Simulation summary

We ran RPBE//rev-vdW-DF2 on Al(N(CH3)2)(Me-amd) adsorbed on Al/Co-terminated CoAl(110) (Me-amd: N,N'-dimethylacetamidinate) (remark: the same calculation in rev-vdW-DF2 missed its lab check) and found that its formation energy w.r.t. Al(s) + CH4(g) + NH3(g) + H2(g) is 5.45 eV.

When an O atom (bonded to 3 In at 2.07 to 2.21 Å) in InGaZnO4 with an amorphous structure (defect-free, quenched sample 6) is calculated with r²SCAN with semicore states (remark: such values missed their lab check; a learned potential made the glass), the ¹⁷O quadrupolar coupling constant C_Q is 4.26 MHz.

We ran RPBE on Si3N4 (P6_3/m) (β-Si3N4-type structure, in tension along [10-10], other stresses relaxed) (remark: not checked against measurements; the crystal gives way abruptly) and found that its critical engineering strain ε_c at peak tensile stress is 21.2 %.

We ran PBE0-D3(BJ) on the gas-phase reaction RuH2(PF3)4 → RuH(PF3)4 + H and found that its initial-state Ru-H bond length for the ligand that is lost is 1.634 Å, its sum of Wiberg-Mayer bond orders to the leaving ligand is 0.53, its relaxed force constant of the breaking bond is 225 N/m, its Σq_Bader over the atoms of the leaving ligand, reactant state is -0.17 e and its electronic dissociation energy to frozen fragments is 327 kJ mol⁻¹.

We ran DD-PBE0 on r²SCAN geometries on an extra Li atom in phosphosilicate glass with one P to eight Si (Fermi level at mid-gap) (remark: not checked against measurements; the glass is a bond-switching model) and found that its energetically favoured charge state is 1 e.

When ZnCl* + * → Zn* + Cl* on Ir(111), with * a surface site is calculated with RPBE//rev-vdW-DF2 (remark: this method puts whole depositions too far uphill), the reaction energy for separately adsorbed reactants and products is 0.70 eV.

We ran a collision-limit estimate on PBE0-D3(BJ) on the gas-phase reaction SbH2(NMe2) → SbH2 + NMe2 (remark: not checked against measurements) and found that its log10 k_∞ (s⁻¹), upper bound, 200 °C is -2.7, its log10 k_∞ (s⁻¹), upper bound, 300 °C is 0.9 and its log10 k_∞ (s⁻¹), upper bound, 400 °C is 3.4.

When gaseous Rh(CH3O)(acac)2 (acac: acetylacetonate) is calculated with ωB97X-D3(BJ), the dipole moment is 1.05 D.

We ran HISS on S incorporated on the O sublattice in corundum (Al2O3) (net spin 1 μB at charge +3 and 0 μB at charge +2, in a metastable form at charge +2) (remark: it has rearranged away from the named sites; one charge is never the lowest (negative U); such values missed their lab check) and found that its vertical PL energy, conduction band electron captured by the defect at q = +3 is 4.12 eV, its vertical optical ionization energy, electron to the conduction band, initial charge state +2 is 9.12 eV, its vertical emission energy for radiative capture of a hole by the defect in charge state +2 is 0.32 eV and its vertical absorption energy for exciting a valence band electron to the defect at charge +3 is 5.32 eV.

When the reaction H(g) + H* → H2(g) (abstraction by a radical) at a surface C atom on H-covered diamond(001)-2×1 (1.01 nm² cell) is calculated with ωB97M-V//r²SCAN+rVV10 with a CCSD(T) cluster correction (remark: r2SCAN+rVV10 missed its lab check on barriers), the activation energy from the adsorbed state is 0.38 eV, the transition-state energy relative to the separated reactants is 0.42 eV, the reverse activation barrier measured from the adsorbed final state is 0.39 eV and the E_a,overall incl. desorption (largest energy increase from any state to a later one) is 0.42 eV.

When an O vacancy near the interface of Hf0.5Zr0.5O2/SiO2 on the Si(001) substrate (2.6 Å into the amorphous SiO2 from interface 3, the second interface of SiO2 with Hf0.5Zr0.5O2, at a site bonded to 1 Hf + 1 Si) is calculated with TASK (remark: one site in one model; shallow levels aren't counted), the thermodynamically stable charge state with the Fermi level at the Si valence band maximum is 2 e and the equilibrium defect charge for the Fermi level at E_C of Si is 0.00 e.

We ran r²SCAN with HSE06 band edges on interstitial Ru in ordered Sc0.125Al0.875N (Cm) (an ordered alloy) (remark: a lower state may be missing; an unsure finite-size correction; such peaks were too low in GaN) and found that its photoluminescence peak energy for radiative recombination of a valence-band hole with the defect in charge state +1 is 1.83 eV.

When the transition state of the gas-phase oxygen transfer Ir(acac)(CO)2 + N2O → IrO(acac)(CO)2 + N2 (singlet path, step 2 of 2; acac: acetylacetonate) is calculated with ωB97X-D3(BJ), the magnitude of ν_imag is 739 1/cm, the r(Ir–N) for the extra bond linking the two reactants is 3.70 Å, the Mayer bond order of the extra iridium–nitrogen bond connecting the two reactant fragments is 0.13 and the net charge of the first reactant fragment from Hirshfeld population analysis is 0.23 e.

When an O atom (bonded to 3 In and 1 Zn; 2.81 Å from the defect) at an O vacancy holding two H (charge +2; as one H on metal and a hydroxyl; the missing O was bonded to 2 In and 2 Zn; nearest metals Zn at 1.9 Å, In at 2.2 Å, In at 2.2 Å, Zn at 2.6 Å and Zn at 3.5 Å) in amorphous InGaZnO_x (In/Ga/Zn molar ratio 2/1/1) is calculated with r²SCAN (remark: such values missed their lab check; a learned potential made the glass), the ¹⁷O quadrupolar coupling constant C_Q is -1.22 MHz and the asymmetry parameter η of the electric field gradient tensor is 0.41.

When the reaction Al(acac)(CH3)2* → Al(acac)(CH3)* + CH3* on Mo(321) (acac: acetylacetonate) is calculated with RPBE//rev-vdW-DF2 (remark: this method puts whole depositions too far uphill), the reaction energy for separately adsorbed reactants and products is -0.46 eV.

When the gas-phase ion-pair formation e⁻ + AlH(NHtBu) → Al(NHtBu)⁺ + H⁻ + e⁻ is calculated with CCSD(T)//ωB97X-D3(BJ) (remark: not checked against measurements), the thermochemical onset at 0 K is 8.93 eV.

When the reaction NHNH* → 2 NH* on Hf/N-terminated HfN(100) is calculated with harmonic transition-state theory on r²SCAN+rVV10//rev-vdW-DF2 (remark: the same calculation in rev-vdW-DF2 missed its lab check on barriers; the program warned about an electronic state), the log10 of the forward rate constant in s⁻¹ at 200 °C is 2.3, the log10 of the forward rate constant in s⁻¹ at 300 °C is 4.1, the log10 of the forward rate constant in s⁻¹ at 400 °C is 5.5, the base-10 logarithm of the per-site reverse rate constant in s⁻¹ at 300 °C and unit coverages is -4.3 and the reactive sticking coefficient at 300 °C (log10) is 0.0.

When a missing Si atom in sinoite (Si2N2O) (net spin 0 μB at charge -2 and 1 μB at charge -3, in a metastable form at charge -2) is calculated with DD-r²SCAN (remark: a lower electronic state was found; one vibration describes it poorly; such barriers missed their lab check, and real ones can be far lower), the classical electron trapping barrier from configuration-coordinate potential energy curves, defect charge -2 before capture is 0.01 eV and the non-radiative electron-capture barrier by Marcus theory, starting from charge state -2 is 0.04 eV.

We ran HSE on Sn on Hf's site in monoclinic HfO2 (P21/c) (net spin 0 μB at charge 0 and 1 μB at charge -1) (remark: one charge is never the lowest (negative U)) and found that its charge-state transition level (0/-1) referenced to the VBM is 4.79 eV and its charge-state transition level (0/-1) under the CBM is 0.93 eV.

We ran HSE06 ΔSCF on r²SCAN+rVV10 geometries on an O atom (in C5H7O2; bonded to C, and to Zr of the surface) of reacted acetylacetone (enol) (split into C5H7O2 (on Zr) and H (on O)) on hydroxylated monoclinic ZrO2(-111), with 4.5 bridging OH per nm² (coverage 0.75 per nm²) (remark: not checked against measurements; other products may be lower) and found that its shift in oxygen 1s binding energy from that of oxygen bonded to carbon in acetylacetone vapor is -1.00 eV.

When the reaction Mo(C6H6)2 → Mo(C6H6)* + C6H6 on SiOCH model surface of methylated a-SiO2 (2.8 Si-CH3/nm², 1.4 OH/nm²) (1.45 nm² cell) is calculated with HSE06-D3(BJ)//r²SCAN+rVV10 (remark: not checked against measurements; a structure isn't fully relaxed; one patch of a glass that a learned potential made; the slab may have a lower form), the ΔE, separated reactants → separated products is 2.03 eV.

We ran HSE06 on r²SCAN+rVV10 geometries on LaAlO3 crystallized in a perovskite lattice ((001) film at +1% biaxial strain, space group Imma) (remark: not checked against measurements) and found that its theoretical band-gap energy is 5.02 eV.

When interstitial H near the interface of amorphous SiO2 on amorphous InGaZnO4 (model 2) (0.4 Å into the amorphous SiO2 from interface 2, bonded to 1 O at charge +1, bonded to 1 Zn at charge -1) is calculated with HISS (remark: one site in one model; shallow levels aren't counted; its depth differs with its charge), the only stable charge state within the gap of amorphous InGaZnO4 is 1 e.

We ran rev-vdW-DF2 on Cu4O3 (Fddd) (remark: open d shells are described poorly without a U) and found that its maximum phonon frequency without LO-TO splitting is 630 1/cm, its zero-point energy is 0.053 eV per atom and its vibrational contribution to the molar entropy at 298 K, per mole of formula units is 183.5 J/(mol K).

We ran B3LYP-D4/C-PCM on the breaking of the Si-Ge bond in a cluster model of SiGe, SiHF2-GeH3, on reaction with HF in the aqueous phase (3 further explicit waters, etchant at 1 mol/L, associative path) (remark: this method missed its lab check; ωB97M-V's barriers for Ge and SiGe are far above those from measured etch rates) and found that its ΔG at 25 °C from the lower to the upper of the two points defining the ωB97M-V barrier is 86.6 kJ mol⁻¹.

We ran r²SCAN-D4/SMD//B3LYP-D4 on the breaking of the Si-O bond in a cluster model of SiO2, Si(OH)F2-OSiH3, on reaction with HCl in the aqueous phase (3 further explicit waters, etchant at 1 mol/L, its parts already together, associative path) (remark: this method missed its lab check; the change with temperature is unreliable) and found that its log10 of the Eyring rate constant per bond (s⁻¹) at 80 °C and 1 M preassociated etchant is -1.6.

When the breaking of the silicon-silicon bond in SiH2(OH)-SiH2F (a molecular model of silicon) by the OH⁻ ion in water (3 further explicit waters, etchant at 1 mol/L, associative path) is calculated with DLPNO-CCSD(T)/CBS//B3LYP-D4 plus ωB97M-V/SMD solvation (remark: this method missed its lab check), the ΔG‡(25 °C, largest rise from reactants or any earlier minimum) is 50.7 kJ mol⁻¹ and the per-bond log10 TST rate (rate in s⁻¹) for 1 M etchant at T = 25 °C is 3.9.

When the gas-phase abstraction Ru(cymene)(tmm) + OH → Ru(cyclo[C(CH(CH2)(CH3))CHCHC(CH3)CHCH])(tmm) + H2O (cymene: p-cymene, tmm: trimethylenemethane) is calculated with transition-state theory with Eckart tunneling on ωB97M-V//ωB97X-D3(BJ) (remark: not checked against measurements), the log10 of the bimolecular rate constant in cm³/(molecule·s) at 100 °C (high-pressure limit) is -13.7, the log10 of the bimolecular rate constant in cm³/(molecule·s) at 200 °C (high-pressure limit) is -13.6, the log10 of the bimolecular rate constant in cm³/(molecule·s) at 300 °C (high-pressure limit) is -13.6 and the log10 of the bimolecular rate constant in cm³/(molecule·s) at 400 °C (high-pressure limit) is -13.5.

We ran ωB97M-V//ωB97X-D3(BJ) on the gas-phase dissociation SnFI → SnF + I (remark: not checked against measurements) and found that its 0 K bond dissociation energy is 2.68 eV.

When gaseous ZnCl(NEtMe) is calculated with PBE0-D3(BJ), the dipole moment is 2.41 D, the HOMO energy, E_HOMO is -6.07 eV, the theoretical H-L gap is 5.32 eV, the zero-point energy (ZPE) is 290.8 kJ mol⁻¹, the S°(298 K) is 392 J/(mol K) and the harmonic wavenumber of the most intense infrared absorption is 2965 1/cm.

We ran optB88-vdW//rev-vdW-DF2 on the splitting of surface-bound PF into adsorbed fluorine and phosphorus atoms on Al/Ni-terminated NiAl(110) (remark: not checked against measurements) and found that its reaction energy for separately adsorbed reactants and products is -0.79 eV.

When a C atom (in C6H17N3Si; bonded to 2 H and N, and to 3 W of the surface) of reacted SiH(NMe2)3 (split into C6H18N3Si (on W) and H (on W)) on bare (110)-oriented tungsten surface (coverage 0.88 per nm²) is calculated with PBEsol ΔSCF on r²SCAN+rVV10 geometries (remark: not checked against measurements; other products may be lower), the C 1s XPS chemical shift vs. gas-phase SiH[N(CH3)2]3 (C bonded to 3 H and N) after adding the surface's pre-adsorption work function is -0.67 eV.